DFT results

Calculations on TiZrPt2S4Se4 (C2/m) with rVV10 yield a frequency of the lowest Γ-point optical mode (negative values denote imaginary frequencies) of -162.4 cm-1.